Simulation summary

| compound | space group | system | method | remark | result |
|---|---|---|---|---|---|
| AlNi2Mg | P4/mmm | constrained to the MgPt2Al lattice | GGA-PBEsol | - | electronic density of states near the Fermi level (within about 0.2 eV) 0.562 states/eV per atom; average band velocity magnitude at E_F 4.398 10⁵ m/s; direction-averaged Drude plasma frequency 5.388 eV; ab-plane unscreened plasma frequency 5.197 eV; bare c-axis plasma frequency ω_p,c 5.750 eV; direction-averaged ρλ 9.623 10⁻¹⁶ Ω m² |
| Bi2LuK3O8 | P-3m1 | - | r²SCAN | without LO-TO splitting | maximum zone-center phonon frequency (no LO-TO splitting) 754 cm^-1 |